| formula | system | functional | remark | QCC C_Q for Zn-67 [MHz] |
|---|---|---|---|---|
| low-density non-crystalline InGaZnO₄ (mass density 5.53 g/cm³) | Zn atom (bonded to 4 O; 3.13 Å from the defect) at an O vacancy (charge +2; the missing O was bonded to 2 In and 2 Zn; nearest metals In at 2.0 Å, Zn at 2.5 Å, In at 2.6 Å, Zn at 3.1 Å and Zn at 3.3 Å) | LAK on r²SCAN geometries | such values missed their lab check; a learned potential made the glass; includes a lasting rearrangement of the glass; the sign means little, as η is near 1 | -18.4 |